At the PET-OMAD-S (machine-learned potential) level, cubic Ti6PdAg in Pm-3 shows a formation energy of -0.2 eV per atom.
According to GFN1-xTB (tight binding), β-Sn in I41/amd (-1% uniaxial strain along [001]) has a lowest optical phonon at the zone centre (negative if imaginary) of -57.49 cm⁻¹.
According to MACE-MPA-0 (machine-learned potential), orthorhombic Hf3TiIn in Imm2 (+2% uniaxial deformation along [100]) has a volume of 21 Å³ per atom.
According to PBEsol, orthorhombic LaIr in Cmcm has a density of states within about 0.2 eV of the Fermi level of 0.305 states/eV per atom, a mean Fermi velocity of 3.112 10⁵ m/s, a Drude plasma energy (mean over directions) of 2.280 eV and a resistivity times mean free path, ρλ (mean over directions) of 49.79 10⁻¹⁶ Ω m².
According to LDA, tetragonal YScV2O8 in I-4 has a volume of 11 Å³ per atom.
At the PET-OMat-S (machine-learned potential) level, tetragonal Hf2WPd in P4/mmm (uniaxial [110] strain of +4.5%, laterally clamped) shows a lowest optical phonon at the zone centre (negative if imaginary) of 73.21 cm⁻¹.
According to r²SCAN, C40 tungsten disilicide (-0.8% uniaxial deformation along [11-20]) has a lowest optical phonon at the zone centre (negative if imaginary) of 161.4 cm⁻¹.
Experiment gives LiF (Fm-3m) an electronic permittivity of 1.93 (290 K) and a refractive index of 1.39 (average index). According to PBEsol, hexagonal lithium fluoride (LiF) in P63/mmc has a lowest optical phonon at the zone centre (negative if imaginary) of 238.7 cm⁻¹, a mean electronic relative permittivity of 1.937, a long-wavelength refractive index (mean over directions) of 1.392 and a birefringence (extraordinary less ordinary index) of 0.006.